Computed values

Q: What does r2SCAN give for MgIn2CuAl3Ge2 in #38?
A: The volume is 18.6 A^3/atom.

Task: estimate the r2SCAN result for a neutral Cu vacancy (site 3 of 4) in HfZrCu6 in Pmm2 (32-atom cell).
Answer: electronic DOS in a window of about ±0.4 eV centered on the Fermi energy 0.496 states/eV per atom

Task: estimate the r2SCAN result for Hf3Ti2In(010) surface in #65 (6.6 Å thick film).
Answer: surface formation energy 2.19 J m⁻²

Task: estimate the HSE06 result for K2AuSb in Cmcm.
Answer: calculated width of the largest electronic gap close to EF 1.454 eV and calculated HOMO-LUMO energy gap ΔEHL 1.454 eV

Task: estimate the PET-OMat-S (machine-learned potential) result for ZrMnZn4 in #216.
Answer: polycrystalline P-wave velocity 4.426 km s⁻¹, vt (polycrystal) 2.536 km s⁻¹ and elastic Debye temperature θD 338.0 K

Q: What does PBEsol give for Pb4SnS4Se in #107?
A: The volume is 25.7 A^3/atom.

Q: What does PBEsol give for scheelite zirconium germanate(101) surface (4.4 Å thick film)?
A: The surface formation energy is 1.18 J m⁻².

Q: What does PBEsol give for FeMn2S4 in #8?
A: The unit cell dimension a is 11.64 Å, the lattice constant b is 6.793 Å and the length of lattice vector c is 6.740 Å.